{"compound": "LaNiO3", "space_group": "R-3c", "method": "r²SCAN", "hyperbolic bandwidth [eV]": 0.00, "chroma": 10, "CIELAB L*": 57, "color coordinate a*": 0.00, "b* (yellowness/blueness)": 10, "minimum plasma energy over polarizations [eV]": 3.01}
{"compound": "alpha-titanium(II) oxide", "method": "Boltzmann equation in r²SCAN+U", "relative contribution of phonon coherences to the lattice thermal conductivity at 300 K (BTE, r2SCAN+U) [%]": 1.00, "mean fractional linewidth ⟨Γ/ω⟩ at T = 300 K from the r2SCAN+U phonon Boltzmann equation [%]": 0.70}
{"compound": "RbCuSe", "space_group": "P-6m2", "method": "HSE", "calculated bandgap energy [eV]": 1.28}
{"compound": "BaSr2GaO4F", "space_group": "I4/mcm", "method": "r²SCAN", "total magnetic moment per atom [μB per atom]": 0.00}
{"compound": "InMo3Te3", "space_group": "P63/m", "method": "r²SCAN", "mean atomic volume [A^3/atom]": 26.2}
{"compound": "(100)-oriented melilite-type Y2Be2SiO7 surface", "method": "r²SCAN", "specific surface energy [J/m²]": 1.43}
{"compound": "Ni3Ge4", "space_group": "C2/m", "system": "(001) surface, no spin", "method": "r²SCAN", "WF [eV]": 4.53}
{"compound": "CaZr(BO3)2", "space_group": "R-3", "method": "r²SCAN", "orientationally averaged coefficient of linear thermal expansion αL at 300 K from fully quasiharmonic r²SCAN calculations [×10⁻⁶ K⁻¹]": 6.0, "fraction of the positive contribution to thermal expansion canceled by modes with negative Grüneisen parameters at 300 K (r2SCAN) [%]": 7, "minimum eigenvalue of the thermal expansion tensor at T = 300 K calculated with r2SCAN [×10⁻⁶ K⁻¹]": 1.8, "largest principal value of the r²SCAN thermal expansion tensor at 300 K [×10⁻⁶ K⁻¹]": 14.0, "r2SCAN thermal expansion anisotropy α_max − α_min over the three axes at 300 K [×10⁻⁶ K⁻¹]": 12.2, "thermal expansion coefficient along the axis of lowest expansion at 300 K calculated with r2SCAN [×10⁻⁶ K⁻¹]": 1.8}
{"compound": "trilithium tantalate", "space_group": "P2/c", "method": "r²SCAN", "G-modulus [GPa]": 64, "Young's modulus E [GPa]": 158}
{"compound": "Ca2TaNbO4F2", "space_group": "Ima2", "method": "Boltzmann equation in r²SCAN", "ratio of coherence conductivity κc to total lattice thermal conductivity κL at 300 K (BTE with the r2SCAN functional) [%]": 3.01, "lattice thermal conductivity anisotropy κ_max/κ_min at 300 K (r2SCAN)": 5, "lowest directional κL at 300 K (r2SCAN) [W/m·K]": 3.71, "mode-averaged phonon linewidth normalized by frequency at 300 K with the r2SCAN meta-GGA [%]": 0.9, "average lattice thermal conductivity at 300 K from the Boltzmann transport equation with r2SCAN [W/m·K]": 12.81}
{"compound": "Ba7Bi8O24", "space_group": "R32", "method": "r²SCAN", "total magnetic moment per atom [μB per atom]": 0.00}
{"compound": "Be2AlVO6", "space_group": "C2", "system": "temperature: 300, grain: 20", "method": "HSE", "BTE-predicted c-direction phonon thermal conductivity κph at 300 K in HSE06 [W/m·K]": 19.04}
{"compound": "(21-30)-oriented Mg7Cd3Se2S8 surface", "space_group": "P3m1", "method": "r²SCAN", "specific surface energy [J/m²]": 0.54}
{"compound": "Hg2Te", "space_group": "P-3m1", "method": "r²SCAN", "RMS Fermi velocity vF,rms [10⁵ m/s]": 9.88, "Drude plasma frequency for E ∥ a [eV]": 5.69, "ħω_p,b [eV]": 5.69, "ωp,c [eV]": 6.01}
{"compound": "zinc antimonite", "space_group": "P42/mbc", "system": "temperature: 900, carriers: holes, doping: 19", "method": "r²SCAN's bands with HSE06's correction to the gap (with spin-orbit coupling)", "calculated energy gap including spin-orbit interaction [eV]": 3.64}
{"compound": "Li3Ag5Si4P8", "space_group": "P2", "method": "r²SCAN", "total magnetic moment per atom [μB per atom]": 0.00}
{"compound": "silver metasilicate", "space_group": "Cmc21", "method": "r²SCAN", "G-modulus [GPa]": 24, "Young's modulus E [GPa]": 66}
{"compound": "GeSi4O2S4", "space_group": "I-4m2", "system": "carriers: both", "method": "PBEsol, with HSE06's band energies", "μe (best axis, full e–ph matrix elements) [cm²/Vs]": 110, "basal-plane electron mobility (tetragonal, trigonal or hexagonal crystal) [cm²/Vs]": 110, "electron mobility along the c axis of a tetragonal, trigonal or hexagonal crystal [cm²/Vs]": 52, "n-type weighted mobility μn(md*/m0)^(3/2) [cm²/Vs]": 65, "τm (electrons) [fs]": 29, "magnitude of the thermoelectric power α for electron doping of 10¹⁸ cm⁻³ within that model [uV/K]": 410}
{"compound": "Rb4SnO4", "space_group": "P-43n", "method": "r²SCAN", "heat of formation [eV/atom]": -1.60}
{"compound": "Ag2V2Te3", "space_group": "P63/mmc", "method": "r²SCAN", "total magnetic moment per atom [μB per atom]": 0.00}
{"compound": "CuZnSe2", "space_group": "P3m1", "method": "r²SCAN", "calculated density [g/cm3]": 5.57, "energy relative to competing phases [meV atom⁻¹]": 20, "energy of cohesion [eV/atom]": 3.11, "D(EF) [per eV per atom]": 0.42}
{"compound": "(100)-oriented Cs2Al2OSe3 surface", "space_group": "P-1", "method": "r²SCAN", "specific surface energy [J/m²]": 0.10}
{"compound": "Ca2Ni2Cd", "space_group": "Immm", "method": "r²SCAN, from the Fermi surface", "⟨ħω_p⟩ [eV]": 4.49}
{"compound": "(11-22)-oriented MgMnGe3O8 surface", "space_group": "P63mc", "method": "r²SCAN+U", "remark": "may be polar", "specific surface energy [J/m²]": 1.06}
{"compound": "Ba3NbO6", "space_group": "P1", "method": "r²SCAN", "remark": "without LO-TO splitting", "highest-frequency Γ mode without LO–TO splitting [cm-1]": 728}
{"compound": "RbTlGa2Te3", "space_group": "P2/m", "method": "r²SCAN+rVV10", "G-modulus [GPa]": 13, "Young's modulus E [GPa]": 33}
{"compound": "TlSbS2", "space_group": "P-1", "system": "temperature: 300", "method": "Boltzmann equation in the hybrid HSE06", "phonon ⟨Γ/ω⟩ at 300 K (HSE06, BTE) [%]": 8.30}
{"compound": "ScIrAl", "space_group": "Cmcm", "method": "r²SCAN", "300 K resistivity of 8-nm-wide square nanowires calculated with the r²SCAN functional [μΩ·cm]": 23.0}
{"compound": "La7Y2BiP6S2", "space_group": "R-3", "system": "(2-1-16) surface", "method": "r²SCAN", "WF [eV]": 3.06}
{"compound": "(131)-oriented CaAlTiN3 surface", "space_group": "Cmcm", "method": "r²SCAN", "remark": "perhaps lowered by a distortion", "specific surface energy [J/m²]": 1.00}
{"compound": "ZnBeSe2", "space_group": "P-4m2", "system": "temperature: 300", "method": "Boltzmann equation in r²SCAN+rVV10", "average lattice thermal conductivity at 300 K from the Boltzmann transport equation with r2SCAN [W/m·K]": 23.40, "smallest principal value of the lattice thermal conductivity tensor at 300 K from r²SCAN with van der Waals interactions [W/m·K]": 19.1, "ratio of largest to smallest principal lattice thermal conductivity at 300 K from the phonon Boltzmann equation at the r²SCAN level": 1.34, "mean fractional phonon linewidth at T = 300 K from r²SCAN Boltzmann transport calculations [%]": 0.50, "ratio of coherence conductivity κc to total lattice thermal conductivity κL at 300 K (BTE with the r2SCAN functional) [%]": 0.00}
{"compound": "CuMgCdInTe4", "space_group": "I-4", "method": "r²SCAN+rVV10", "mean atomic volume [A^3/atom]": 31.9}